isolated Sn atom on a suspended pristine 1T-TiS2 monolayer, adatom at its adsorption site, supercell with 48 sheet atoms / r²SCAN+rVV10 / vacuum level on the atom's side minus Fermi level: 5.06 eV
HCOO/Mo(321), in-plane cell area 1.11 nm² / rev-vdW-DF2 / work function Φ at 10.8 nm⁻²: 5.41 eV / mean Bader charge per adsorbate at 10.8 per nm²: -0.80 e / work function Φ at 11.7 nm⁻²: 5.96 eV / mean Bader charge per adsorbate at 11.7 per nm²: -0.77 e
Al1 Ru1 [Pm-3m], free-standing (100) nanofilm (thickness 0.75 nm), 5 atomic planes, Al termination on each side, ordered Cl adsorption on the top surface at 5.6 atoms nm⁻² / r2SCAN (remark: this method missed its lab check on elements' work functions) / (Φ_top + Φ_bottom)/2: 4.65 eV
Al1 Ir1 [Pm-3m], free-standing (110) nanofilm (thickness 1.06 nm), thickness: 5 atomic layers, adsorbate: H (ordered, top side only), coverage: 7.9 atoms/nm² / PBEsol on rescaled r²SCAN geometries (remark: this method missed its lab check on elements' work functions) / (Φ_top + Φ_bottom)/2: 5.09 eV